Computed values

La2FeSi4 (Amm2) was studied in r2SCAN, where its largest atomic moment equals 2.19 μB, its magnetisation equals 0.00 T, its size of the spin polarisation at Fermi level equals 0.00 % and its lead of parallel spins over the best other order equals -12 meV per magnetic atom.
monoclinic Ni2SiTe4 (Pm) was studied in r2SCAN+rVV10, where its energy of formation equals -0.21 eV/atom.
Within HSE06+D3, trigonal Mn3SbAs (P3m1) is found to have a net moment of 0.00 μB/atom.
Within r2SCAN+rVV10, triclinic FeP3N6 (P-1) is found to have a density of 3.56 g/cm³, an energy above competing phases of -23 meV/atom and a cohesive energy of 4.87 eV/atom.
tetragonal Re3SiAs6 (I4/mmm) was studied in r2SCAN+rVV10, where its energy of formation equals -0.15 eV/atom.
Within r2SCAN+U+rVV10, B-Nb2O5 (no spin) is found to have a calculated least direct gap of 3.22 eV. Experiment gives Nb2O5 (orthorhombic, Pbam) a band gap of 3.5 eV.
Ag2InSbO6 (Fmmm) was studied in r2SCAN+rVV10, where its volume equals 12.9 Å³/atom.
A (111)-oriented surface of cubic ZnGa2S4 (Fd-3m) was studied in r2SCAN, where its surface energy equals 0.25 J/m2.
Within r2SCAN, orthorhombic NaAgSiF6 (Pnma) is found to have a net moment of 0.00 μB/atom.
Within r2SCAN, Si3As2S3 (C2) is found to have a net moment of 0.00 μB/atom.
Within r2SCAN, tetragonal NbWMn6 (P4/mmm) is found to have a density of 8.53 g/cm³, an energy above competing phases of 141 meV/atom, a cohesive energy of 4.10 eV/atom and a states at Fermi level of 0.84 per eV per atom.
Within r2SCAN, GdZn3O4 (P21/m) (remark: the magnetic order is undecided) is found to have a largest atomic moment of 6.86 μB, a magnetisation of 0.00 T, a size of the spin polarisation at Fermi level of 0.00 % and a lead of parallel spins over the best other order of -4 meV per magnetic atom.
Within r2SCAN, triclinic K7Ti7SbTe13 (P1) is found to have an energy of formation of -0.99 eV/atom.
rhombohedral VRh3Bi12 (R-3) was studied in r2SCAN+rVV10, where its bulk modulus equals 74 GPa.
Within r2SCAN, trigonal HfFeZn2 (P3m1) (remark: the magnetic order is undecided) is found to have a net moment of 0.36 μB/atom.
Within r2SCAN, monoclinic Ta2Ru3 (P2/m) is found to have a shear modulus of 106 GPa and a Young's modulus of 280 GPa.
Th2Pt2Cd (P4/mbm) was studied in r2SCAN, where its shear modulus equals 38 GPa and its Young's modulus equals 102 GPa.
Within r2SCAN+rVV10, monoclinic ThCu5Sb2 (P2_1/m) (no spin) is found to have a density of 9.36 g/cm³, a cohesive energy of 4.37 eV/atom and a states at Fermi level of 0.315 per eV per atom.
Ti2V4CoGa3 (R-3m) was studied in r2SCAN, where its net moment equals 0.00 μB/atom.
Nb3As4 (Cm) was studied in r2SCAN+rVV10, where its volume equals 18.6 Å³/atom.
Within r2SCAN+rVV10, monoclinic Zn4As2Se (P2/m) is found to have a net moment of 0.00 μB/atom.
Within r2SCAN+rVV10, MoSbS4 (P3) is found to have a density of 4.42 g/cm³, an energy above competing phases of 70 meV/atom, a cohesive energy of 4.08 eV/atom and a states at Fermi level of 0.31 per eV per atom.
orthorhombic ZrMo2N4 (Pmmn) was studied in r2SCAN, where its density equals 7.11 g/cm³, its energy above competing phases equals -165 meV/atom and its cohesive energy equals 6.30 eV/atom.
monoclinic CuCdAlS3 (Cm) was studied in HSE06, where its calculated band gap equals 1.93 eV.